DFT results

In-Zn-O in the amorphous phase (In:Zn at. ratio 1:5), Zn atom (bonded to 4 O; 3.95 Å from the defect) at an O vacancy holding one H (charge +1; as H on metal; the missing O was bonded to 4 Zn; nearest metals Zn at 1.9 Å, Zn at 2.0 Å, Zn at 2.1 Å, Zn at 3.1 Å and Zn at 3.1 Å) by LAK on r2SCAN geometries (remark: such values missed their lab check; a learned potential made the glass) -> ⁶⁷Zn quadrupole coupling constant (C_Q) 23.8 MHz
Ga-Zn-O in the amorphous phase (Ga:Zn at. ratio 1:2), Zn atom (bonded to 4 O; 3.81 Å from the defect) at an O vacancy (charge +2; the missing O was bonded to 1 Ga and 2 Zn; nearest metals Zn at 1.7 Å, Ga at 2.6 Å, Zn at 3.1 Å, Zn at 3.2 Å and Ga at 3.3 Å) by HSE06 on r2SCAN geometries (remark: such values missed their lab check; a learned potential made the glass) -> ⁶⁷Zn quadrupole coupling constant (C_Q) 27.6 MHz
Ga-Zn-O in the amorphous phase (Ga:Zn at. ratio 1:5), Zn atom (bonded to 4 O at 1.93 to 2.03 Å) (the lower in coupling of 2 such), quenched structure 3, no defects by LAK on r2SCAN geometries (remark: such values missed their lab check; a learned potential made the glass) -> ⁶⁷Zn quadrupole coupling constant (C_Q) -17.8 MHz
amorphous Ga-Zn oxide (Ga:Zn = 1:1), Zn atom (bonded to 4 O; 2.31 Å from the defect) at interstitial H (charge +1; as a hydroxyl; nearest metals Zn at 2.3 Å, Zn at 2.3 Å, Ga at 2.4 Å, Zn at 2.5 Å and Ga at 3.0 Å) by LAK on r2SCAN geometries (remark: such values missed their lab check; a learned potential made the glass) -> ⁶⁷Zn quadrupole coupling constant (C_Q) 23.6 MHz
amorphous multicomponent oxide with In, Ga and Zn cations in a mole ratio of 1:3:6, Zn atom (bonded to 5 O at 1.94 to 2.22 Å), quenched structure 7, no defects by LAK on r2SCAN geometries (remark: such values missed their lab check; a learned potential made the glass) -> ⁶⁷Zn quadrupole coupling constant (C_Q) -16.7 MHz
amorphous In-Zn oxide (In:Zn = 1:2), Zn atom (bonded to 4 O; 3.92 Å from the defect) at an O vacancy holding two H (charge +2; as one H on metal and a hydroxyl; the missing O was bonded to 2 In and 1 Zn; nearest metals Zn at 1.9 Å, In at 2.0 Å, In at 2.0 Å, In at 3.2 Å and Zn at 3.9 Å) by HSE06 on r2SCAN geometries (remark: such values missed their lab check; a learned potential made the glass) -> ⁶⁷Zn quadrupole coupling constant (C_Q) 22.5 MHz